compound & symmetry & system & method & remark & enthalpy relative to the R-3c structure [meV/atom] \\
\hline
LiNbO$_3$ & Cc & at 12 gigapascals & r2SCAN & doubtful: it includes the strain energy of another functional's geometry & -47.89 \\
LaFeO3 & Pm-3m & at 3 GPa & PBE & doubtful: it includes the strain energy of another functional's geometry & 19.83 \\